First-principles data

1. the reaction CH3NHCH2* → CH3NHCH* + H* on Ni(111): rev-vdW-DF2 (remark: this method missed its lab check) activation barrier from the adsorbed reactant 0.55 eV
2. the reaction SiFI* → SiF* + I* on Co/Si-terminated CoSi(100): rev-vdW-DF2 (remark: this method missed its lab check; the top lies below the separated reactants or products) activation barrier from the adsorbed reactant 0.23 eV
3. c-C5(ads) → CCCCC(ads) on Ru(10-15), ring-C5: a ring of bare carbon atoms: RPBE//rev-vdW-DF2 activation barrier from the adsorbed reactant 0.19 eV
4. CCHCHCHCCHO* dissociation to CCCHCHCCHO* + H* at the (111) surface of molybdenum: optB88-vdW//rev-vdW-DF2 (remark: the same calculation in rev-vdW-DF2 missed its lab check) activation barrier from the adsorbed reactant 0.33 eV
5. decomposition of adsorbed Co(CO)2(NO) to adsorbed Co(CO)2 and adsorbed NO on Co/Si-terminated CoSi2(110): optB88-vdW//rev-vdW-DF2 (remark: the same calculation in rev-vdW-DF2 missed its lab check) activation barrier from the adsorbed reactant 0.41 eV
6. reaction Ir(CH3C(O)CC(CH3)O)(acac)2* → Ir(acac)2* + CH3C(O)CC(CH3)O* on Ir(211), acac: acetylacetonate: rev-vdW-DF2 (remark: this method missed its lab check; the barrier may be too low, as DFT didn't follow the whole path) activation barrier from the adsorbed reactant 0.33 eV
7. Cl atom transfer from adsorbed Al(CH3)Cl2 to the Al-terminated θ-CuAl2(001) surface, leaving Al(CH3)Cl*: RPBE//rev-vdW-DF2 activation barrier from the adsorbed reactant 0.27 eV, energy of the transition state relative to the gas-phase reactant -0.66 eV
8. H abstraction from adsorbed 1,3-CHD by the W(110) surface to form cyclo[CH2CHCHCHCHCH]* and H*, chd: 1,3-cyclohexadiene: optB88-vdW//rev-vdW-DF2 (remark: the same calculation in rev-vdW-DF2 missed its lab check) activation barrier from the adsorbed reactant 0.22 eV, energy of the transition state relative to the gas-phase reactant -2.26 eV
9. the reaction Al(iPr-amd)(CH3)* → Al(CH3)* + iPr-amd* on Al/Co-terminated CoAl(110), iPr-amd: N,N'-diisopropylacetamidinate: RPBE//rev-vdW-DF2 activation barrier from the adsorbed reactant 1.15 eV
10. cleavage of CH4* into CH3* and H* on Rh(111) with 7.9 CH3 per nm² preadsorbed, 1.01 nm² cell: r²SCAN+rVV10//rev-vdW-DF2 (remark: the same calculation in rev-vdW-DF2 missed its lab check on clean surfaces' barriers; the barrier may be too high, as the path starts above the reactants' lowest state; the layer rearranges into a higher form than its reference, and a lower one may exist; the search may have missed a lower arrangement of the layer; the slab's lower magnetic state isn't used) activation barrier from the adsorbed reactant 1.53 eV, energy of the transition state relative to the gas-phase reactant 1.40 eV, energy of the transition state less that on the clean surface, both relative to the gas 1.03 eV
11. cyclo[CH(SiI3)CHCHCHCH]* -> (Cp)* + SiI3* on Ni/Si-terminated NiSi(111): optB88-vdW//rev-vdW-DF2 (remark: the same calculation in rev-vdW-DF2 missed its lab check) activation barrier from the adsorbed reactant 0.64 eV, energy of the transition state relative to the gas-phase reactant -1.50 eV
12. SiBr3I* → SiBr3* + I* on the Si-terminated tetragonal WSi2(112) surface: optB88-vdW//rev-vdW-DF2 (remark: the same calculation in rev-vdW-DF2 missed its lab check; an adsorbate has partly split) activation barrier from the adsorbed reactant 0.33 eV
13. the reaction CH3CHCHC* → CH2CHCHC* + H* on Si-terminated TiSi(210) (axes b < c < a): RPBE//rev-vdW-DF2 activation barrier from the adsorbed reactant 1.22 eV
14. SiCH3(ads) → CH3(ads) + Si(ads) on Ni-terminated δ-Ni2Si(100) (axes b < a < c): RPBE//rev-vdW-DF2 (remark: the surface itself rearranges) activation barrier from the adsorbed reactant 0.94 eV
15. the reaction OSiO* → SiO* + O* on Al/Sc-terminated Al3Sc(111): RPBE//rev-vdW-DF2 activation barrier from the adsorbed reactant 0.25 eV
16. CH3CH* → CH3* + CH* on Si-terminated NiSi2(111): optB88-vdW//rev-vdW-DF2 (remark: the same calculation in rev-vdW-DF2 missed its lab check) activation barrier from the adsorbed reactant 2.05 eV
17. (CH3)3CNH ligand loss from Mo((CH3)3CNH)(NH3)* to give Mo(NH3)* and (CH3)3CNH* on the Mo/N-terminated β-Mo2N(001) surface: rev-vdW-DF2 (remark: this method missed its lab check) activation barrier from the adsorbed reactant 0.70 eV
18. dissociation of adsorbed CH3OH into CH3O* and H* on Si-terminated C54 TiSi2(111): rev-vdW-DF2 (remark: this method missed its lab check) activation barrier from the adsorbed reactant 0.44 eV, energy of the transition state relative to the gas-phase reactant -0.04 eV
19. the reaction CH3CNCH* → CH2CNCH* + H* on Al/Ir-terminated IrAl(110): RPBE//rev-vdW-DF2 activation barrier from the adsorbed reactant 1.30 eV
20. the reaction BC* → B* + C* on Al-terminated γ-TiAl(110): RPBE//rev-vdW-DF2 activation barrier from the adsorbed reactant 1.34 eV
21. scission of Pt(CH3)2(CO)2* into Pt(CH2)(CH3)(CO)2* and H* on the (011) face of PtSi terminated by Si (axes b < a < c): optB88-vdW//rev-vdW-DF2 (remark: the same calculation in rev-vdW-DF2 missed its lab check; the barrier may be too low, as DFT didn't follow the whole path; it probably has a faster way to split) activation barrier from the adsorbed reactant 0.75 eV, energy of the transition state relative to the gas-phase reactant -0.68 eV
22. SiClN(CH3)2* → N(CH3)2* + SiCl* on Si-terminated TaSi2(10-12): optB88-vdW//rev-vdW-DF2 (remark: the same calculation in rev-vdW-DF2 missed its lab check) activation barrier from the adsorbed reactant 0.40 eV
23. decomposition of adsorbed CH2OH to adsorbed CH2 and adsorbed OH on Hf/N-terminated HfN(100): optB88-vdW//rev-vdW-DF2 (remark: the same calculation in rev-vdW-DF2 missed its lab check; the program warned about an electronic state) activation barrier from the adsorbed reactant 0.42 eV
24. H atom transfer from adsorbed CH3CH2CH to the Al-terminated Al3Ta(110) surface, leaving CH3CH2C*: rev-vdW-DF2 (remark: this method missed its lab check) activation barrier from the adsorbed reactant 0.86 eV
25. HN(CH3)2* → N(CH3)2* + H* on the Si-terminated tetragonal MoSi2(112) surface: rev-vdW-DF2 (remark: this method missed its lab check) activation barrier from the adsorbed reactant 0.99 eV, energy of the transition state relative to the gas-phase reactant -0.43 eV
26. I atom transfer from adsorbed SiBrI2 to the Si-terminated Mo3Si(110) surface, leaving SiBrI*: rev-vdW-DF2 (remark: this method missed its lab check) activation barrier from the adsorbed reactant 0.18 eV
27. the reaction CuO(iPr-amd)* → Cu(iPr-amd)* + O* on Cu(111), iPr-amd: N,N'-diisopropylacetamidinate: rev-vdW-DF2 (remark: this method missed its lab check; the saddle has no imaginary mode on a rigid slab) activation barrier from the adsorbed reactant 0.74 eV
28. bond-breaking step that turns adsorbed CH2CHCHC into adsorbed CHCHCHC plus hydrogen adatom on N/Ti-terminated TiN(100): RPBE//rev-vdW-DF2 activation barrier from the adsorbed reactant 1.27 eV
29. reaction Ni(tmeda)Cl2* → Ni(CH3N(CH2)CH2CH2N(CH3)CH3)Cl2* + H* on Al/Ni-terminated NiAl(110) precovered with 6.1 Cl per nm², 1.64 nm² cell, tmeda: tetramethylethylenediamine: rev-vdW-DF2 (remark: this method missed its lab check on clean surfaces' barriers; the search may have missed a lower arrangement of the layer; the barrier may be too low, as DFT didn't follow the whole path) activation barrier from the adsorbed reactant 1.25 eV, energy of the transition state less that on the clean surface, both relative to the gas -0.31 eV
30. BCl3* dissociation to BCl2* + Cl* at the (0001) surface of cobalt: r²SCAN+rVV10//rev-vdW-DF2 (remark: the same calculation in rev-vdW-DF2 missed its lab check) activation barrier from the adsorbed reactant 0.03 eV, energy of the transition state relative to the gas-phase reactant -1.47 eV
31. reaction step Ta(NH)I4(ad) → Ta(HI)NI3(ad) over ε-TaN(10-11) with nitrogen termination: RPBE//rev-vdW-DF2 (remark: probably too high; only an estimate, as no saddle converged; the top lies below the separated reactants or products) activation barrier from the adsorbed reactant 1.51 eV